Al₂GeO₄(OH)₂ (C2/c) was studied in r2SCAN, where its electrons per atom (filled shells, O 2p) equals 5.1, its band centre from the valence band top (filled shells, O 2p) equals -2.46 eV, its electrons per atom (filled shells, H 1s) equals 0.3 and its band centre from the valence band top (filled shells, H 1s) equals -5.88 eV.
Y₂Cu₃Ga₆ (P-62m) was studied in r2SCAN, where its electrons per atom (filled shells, Y 4d) equals 2.1, its band centre from the Fermi level (filled shells, Y 4d) equals -2.43 eV, its electrons per atom (filled shells, Cu 3d) equals 9.7, its band centre from the Fermi level (filled shells, Cu 3d) equals -3.62 eV, its electrons per atom (filled shells, Ga 4s) equals 1.1 and its band centre from the Fermi level (filled shells, Ga 4s) equals -6.52 eV.
Ca4NF5 (Immm) was studied in r2SCAN, where its electrons per atom (filled shells, N 2p) equals 4.9, its band centre from the valence band top (filled shells, N 2p) equals -0.47 eV, its electrons per atom (filled shells, F 2p) equals 5.8 and its band centre from the valence band top (filled shells, F 2p) equals -5.86 eV.
Within r2SCAN+U, Ba₂Cu₃F₁₀ (C2/m) is found to have an electrons per atom (filled shells, Ba 5p) of 6.0, a band centre from the valence band top (filled shells, Ba 5p) of -10.09 eV, an electrons per atom (filled shells, Cu 3d) of 9.1, a band centre from the valence band top (filled shells, Cu 3d) of -3.24 eV, an electrons per atom (filled shells, F 2p) of 5.8 and a band centre from the valence band top (filled shells, F 2p) of -3.09 eV.
Yb2O2Se (P-3m1) was studied in r2SCAN, where its electrons per atom (filled shells, Yb 5d) equals 1.3, its band centre from the Fermi level (filled shells, Yb 5d) equals -3.41 eV, its electrons per atom (filled shells, Yb 4f) equals 13.2, its band centre from the Fermi level (filled shells, Yb 4f) equals -1.84 eV, its electrons per atom (filled shells, O 2p) equals 4.9 and its band centre from the Fermi level (filled shells, O 2p) equals -3.34 eV.
Ta₂O₃(SeO₃)₂ (P2₁/c) was studied in r2SCAN, where its electrons per atom (filled shells, Ta 5d) equals 2.3, its band centre from the valence band top (filled shells, Ta 5d) equals -3.84 eV, its electrons per atom (filled shells, Se 4p) equals 2.0, its band centre from the valence band top (filled shells, Se 4p) equals -4.78 eV, its electrons per atom (filled shells, O 2p) equals 4.9 and its band centre from the valence band top (filled shells, O 2p) equals -2.55 eV.
Y₂Au₃Ga (Pmm2) was studied in r2SCAN, where its electrons per atom (filled shells, Y 4d) equals 2.1, its band centre from the Fermi level (filled shells, Y 4d) equals -2.75 eV, its electrons per atom (filled shells, Au 5d) equals 9.6, its band centre from the Fermi level (filled shells, Au 5d) equals -4.94 eV, its electrons per atom (filled shells, Ga 4s) equals 1.3 and its band centre from the Fermi level (filled shells, Ga 4s) equals -6.69 eV.
InI₂Br (P1) was studied in r2SCAN+rVV10, where its electrons per atom (filled shells, In 5s) equals 1.0, its band centre from the valence band top (filled shells, In 5s) equals -5.62 eV, its electrons per atom (filled shells, In 5p) equals 1.6, its electrons per atom (filled shells, I 5p) equals 5.2, its band centre from the valence band top (filled shells, I 5p) equals -1.42 eV and its electrons per atom (filled shells, Br 4p) equals 5.3.
Within r2SCAN, Sr₂CaAg₃ (P-3m1) is found to have an electrons per atom (filled shells, Ag 4d) of 9.9 and a band centre from the Fermi level (filled shells, Ag 4d) of -4.96 eV.
Within r2SCAN+U, Sr₂FeNbO₆ (strontium iron niobate) (P4/mmm) is found to have an electrons per atom (filled shells, Fe 3d) of 5.6, a band centre from the valence band top (filled shells, Fe 3d) of -5.60 eV, an electrons per atom (filled shells, Nb 4d) of 2.6, a band centre from the valence band top (filled shells, Nb 4d) of -4.61 eV, an electrons per atom (filled shells, O 2p) of 5.1 and a band centre from the valence band top (filled shells, O 2p) of -2.80 eV.
LaPd₂Cu₃ (Cmmm) was studied in r2SCAN, where its electrons per atom (filled shells, Cu 3d) equals 9.7 and its band centre from the Fermi level (filled shells, Cu 3d) equals -3.02 eV.
Ba2Au3Bi5 (Ibam) was studied in r2SCAN+rVV10, where its electrons per atom (filled shells, Ba 5p) equals 6.0, its band centre from the Fermi level (filled shells, Ba 5p) equals -14.24 eV, its electrons per atom (filled shells, Au 5d) equals 9.7, its band centre from the Fermi level (filled shells, Au 5d) equals -4.76 eV, its electrons per atom (filled shells, Bi 6s) equals 1.9 and its band centre from the Fermi level (filled shells, Bi 6s) equals -11.03 eV.
Within r2SCAN+rVV10, NpHf₂Se₆ (C2/m) is found to have an electrons per atom (filled shells, Np 6d) of 2.3, an electrons per atom (filled shells, Np 5f) of 4.0, a band centre from the valence band top (filled shells, Np 5f) of -0.69 eV, an electrons per atom (filled shells, Hf 5d) of 2.6, an electrons per atom (filled shells, Se 4p) of 4.4 and a band centre from the valence band top (filled shells, Se 4p) of -2.10 eV.
Within r2SCAN, HfZrRh (P4/mmm) is found to have an electrons per atom (filled shells, Hf 5d) of 2.9, a band centre from the Fermi level (filled shells, Hf 5d) of -1.99 eV, an electrons per atom (filled shells, Zr 4d) of 3.0, a band centre from the Fermi level (filled shells, Zr 4d) of -1.86 eV, an electrons per atom (filled shells, Rh 4d) of 8.3 and a band centre from the Fermi level (filled shells, Rh 4d) of -3.09 eV.
Fe₂GeO₅ (P-1) was studied in r2SCAN+U, where its electrons per atom (filled shells, O 2p) equals 5.1 and its band centre from the valence band top (filled shells, O 2p) equals -3.07 eV.
CrRh₂Ir (P4/mmm) was studied in r2SCAN, where its electrons per atom (filled shells, Cr 3d) equals 4.9, its band centre from the Fermi level (filled shells, Cr 3d) equals -2.46 eV, its electrons per atom (filled shells, Rh 4d) equals 8.2, its band centre from the Fermi level (filled shells, Rh 4d) equals -3.21 eV, its electrons per atom (filled shells, Ir 5d) equals 7.9 and its band centre from the Fermi level (filled shells, Ir 5d) equals -3.42 eV.